Br6Cs3Lu [Fm-3m] by GGA-PBEsol => volume 44.0 Å³/atom
CsF6Nb [R-3], -1.5% axial strain in the [0001] direction by GW (G0W0@PBE) => calculated band gap 9.60 eV
GaIn2O6Sc [R3], +1% axial strain in the [1-100] direction by GGA-PBEsol => calculated smallest direct gap 2.566 eV
AlAs3Ga2 [Imm2], +1.6% biaxial strain in (001), no Poisson relaxation by GFN1-xTB (tight binding) (remark: without LO-TO splitting) => highest zone-center phonon 306 cm-1
CO2 [P3_121] by vdW-DF-cx => calculated band gap 6.22 eV
MoS3SeW, 2D form, -1.6% in-plane uniaxial strain perpendicular to the shortest lattice vector by PBE0@PBE (remark: doubtful) => ionization potential 6.42 eV
BrLaS4Sc2 [P4/mmm] by PET-MAD-S 1.6 (machine-learned potential) => shear modulus (Hill average) 15.26 GPa, Young's modulus (Hill average) 41.84 GPa, elastic constant C11 85.77 GPa, elastic constant C12 58.32 GPa, elastic constant C13 32.72 GPa, elastic constant C33 75.49 GPa
CdZnO2 [P3m1] by revPBE (remark: without LO-TO splitting) => highest zone-center phonon 520 cm-1